Computed values

Q: What does DFT-PBEsol give for tetragonal Co3Fe5 (P4/mmm, tetragonal)?
A: The density of states within about 0.4 eV of the Fermi level is 0.693 states/eV per atom, the spin polarisation near the Fermi level is -35.55 % and the largest spin moment on one atom is 2.706 μB.